Computed values

formula & symmetry & method & computed E_g [eV] \\
\hline
Si7C & Pmm2 & HSE06 & 0.00 \\